Calculated properties

Within DD-PBE0 on HSE06 geometries, an indium–nitrogen defect pair (In_Hf–N_O) in monoclinic HfO₂ (charge +3, spin 1/2, on the O site with 3 Hf at a mean 2.08 Å, about C1 symmetry, nucleus: Hf with 6 O at 2.06 to 2.16 Å and 1 N at 2.43 Å, 2.43 Å from the atom with the most spin) is found to have an integrated spin magnetization in the atom's Voronoi volume of -0.004 electrons.